Simulation summary

a-Ti0.9La0.1O1.95/4H-SiC heterojunction by dielectric-dependent PBE0 (remark: a learned potential made the glass) -> calculated insulator bandgap E_g 4.752 eV
ZnTe(110) [F-43m] grown on CuI(110) [F-43m] by r²SCAN+rVV10 -> reversible work per unit area to separate the interface into two free surfaces 0.70 J/m^2, shortest cross-interface distance d_min 2.51 Å, interface dipole 0.01 eV
CaI2(0001) [P-3m1]/RbPrSe2(0001) [R-3m] stack by r²SCAN+rVV10 with HSE06 band edges (remark: 4f levels left out) -> valence band offset ΔE_v (positive if lower in RbPrSe2) -3.72 eV, conduction band offset ΔE_c (positive if lower in RbPrSe2) -1.95 eV
TmAu(110) [Pm-3m] grown on HfO2(110) [Pca21] by r²SCAN+rVV10 (remark: this method failed a lab check: work of separation) -> work per unit area to separate the interface into two free surfaces 2.90 J/m^2
Sc3CoC4/InGaP2(110) metal-semiconductor junction by r²SCAN with HSE06 band edges (remark: this method failed its lab check) -> Schottky barrier height for electrons 0.74 eV, Schottky barrier height for holes 1.00 eV
I4/mmm TiAl3(112) on R-3c CaCO3(10-14) by r²SCAN+rVV10 (remark: this method failed a lab check: work of separation) -> work per unit area to separate the interface into two free surfaces 0.67 J/m^2
interface of Y0.5La0.5InO3 with LaScO3, (001) orientation, at the in-plane lattice constant of K0.5Ag0.5NbO3 by a dielectric-dependent hybrid + spin-orbit coupling (remark: this method failed a lab check: barrier for electrons) -> conduction band offset ΔE_c (positive if lower in Y0.5La0.5InO3) 1.140 eV
TiSi/Ga2AsSb(110) metal-semiconductor junction by DFT-r2SCAN -> interface energy 1.01 J/m^2
Zr3Ge(110) [P42/n] contact to BaTiO3(11-20) [R3m] by r²SCAN+rVV10 with HSE06 band edges (remark: this method failed a lab check: a barrier's change between two metals on one substrate) -> Schottky barrier height for electrons 0.23 eV, Schottky barrier height for holes 3.44 eV
VRh on GaSb(001) by DFT-r2SCAN -> interface energy 0.37 J/m^2
La2O3(110) [Ia-3] grown on Pt(110) [Fm-3m] by r²SCAN+rVV10 (remark: an idealized interface; this method failed its lab check) -> ion-relaxed inverse interfacial capacitance C_i⁻¹ 0.8 m²/F, additional equivalent oxide thickness (EOT) including ionic relaxation 0.3 Å
Zr3Al3C5(0001) [P63/mmc] grown on Ge2ON2(100) [Cmc21] by r²SCAN+rVV10 -> shortest film–substrate distance 1.69 Å, interface dipole -5.41 eV